{"compound": "gas-phase insertion reaction of SiH2 with SiCl4 giving SiH2ClSiCl3", "method": "ωB97X-D3(BJ)", "reaction-centre Si charge in the product by Hirshfeld partitioning [e]": 0.25}
{"compound": "gas-phase reaction H2O + cyclo[CH2SiH2CH2SiH2] → CH3SiH2CH2SiH2OH", "system": "second reactant: a molecular model of a carbosilane ring of two Si; surface modeled: a low-k organosilicate", "method": "ωB97X-D3(BJ)", "reaction-centre Si charge in the product by Hirshfeld partitioning [e]": 0.39}
{"compound": "gas-phase reaction Si(CH3)3(OCH3) + cyclo[CH2SiH2CH2SiH2] → Si(CH3)3(CH2SiH2CH2SiH2OCH3)", "system": "second reactant: a molecular model of a carbosilane ring of two Si; surface modeled: a low-k organosilicate", "method": "ωB97X-D3(BJ)", "reaction-centre Si charge in the product by Hirshfeld partitioning [e]": 0.39}
{"compound": "gas-phase reaction CH3CH2OH + cyclo[CH2SiH2CH2SiH2] → CH3CH2OSiH2CH2SiH2CH3", "system": "second reactant: a molecular model of a carbosilane ring of two Si; surface modeled: a low-k organosilicate", "method": "ωB97X-D3(BJ)", "reaction-centre Si charge in the product by Hirshfeld partitioning [e]": 0.39}
{"compound": "the gas-phase reaction CH3CH2OH + cyclo[NHSiH2NHSiH2] → CH3CH2OSiH2NHSiH2NH2", "system": "second reactant: a molecular model of a silazane ring of two Si; surface modeled: silicon nitride", "method": "ωB97X-D3(BJ)", "reaction-centre Si charge in the product by Hirshfeld partitioning [e]": 0.42}
{"compound": "gas-phase reaction H2O + Si(O)(OSiH3)2 → Si(OH)2(OSiH3)2", "system": "second reactant: a molecular model of a silanone, which is an Si=O; surface modeled: silica", "method": "ωB97X-D3(BJ)", "reaction-centre Si charge in the product by Hirshfeld partitioning [e]": 0.60}
{"compound": "the gas-phase reaction HF + SiH3OSiOSiH3 → SiHF(OSiH3)2", "system": "second reactant: a molecular model of a twofold Si, which is a silylene; surface modeled: silica", "method": "ωB97X-D3(BJ)", "reaction-centre Si charge in the product by Hirshfeld partitioning [e]": 0.57}